At the transition-state theory on HSE06-D3(BJ)//r2SCAN+rVV10 level, the reaction O-H* + HfCp(NMe2)3 → O-Hf(C5H5)(NMe2)2* + HNMe2 (HfCp(NMe2)3 = (cyclopentadienyl)tris(dimethylamido)hafnium) at a full inhibitor layer of butanoic acid (bound by nPrCOOH + OH* → C4H7O2* + H2O; 5.0 per nm²), less one molecule per cell, on a-HfO2 (6.7 OH/nm²) (1.19 nm² slab cell, gas phase at 10 Pa) (remark: not checked against measurements; a surface atom is drawn up, over an unknown barrier; an unconfirmed saddle; one patch of a glass that a learned potential made; with estimated vibrations) shows a log10(r_net / s⁻¹) per site at 150 °C, competing reactions neglected of -17.1, a log10(r_net / s⁻¹) per site at 250 °C, competing reactions neglected of -14.8 and a log10(r_net / s⁻¹) per site at 350 °C, competing reactions neglected of -13.1.
According to transition-state theory on ωB97M-V//r2SCAN+rVV10, the reaction N-H* + ZrCp(NMe2)3 → N-Zr(C5H5)(NMe2)2* + HNMe2 (ZrCp(NMe2)3 = (cyclopentadienyl)tris(dimethylamido)zirconium) on amorphous Si3N4 with surface densities of 4.3 NH2 and 4.3 NH per nm² (1.16 nm² slab cell, gas phase at 10 Pa) (remark: r2SCAN+rVV10 missed its lab check on sticking probabilities; its edge-sharing tetrahedra may be unusually reactive; one patch of a glass that a learned potential made; the slab has a lower form) has a log10(r_net / s⁻¹) per site at 150 °C, competing reactions neglected of 3.3, a log10(r_net / s⁻¹) per site at 250 °C, competing reactions neglected of 1.9, a log10(r_net / s⁻¹) per site at 350 °C, competing reactions neglected of 0.9 and a log10(r_net / s⁻¹) per site at 450 °C, competing reactions neglected of 0.2.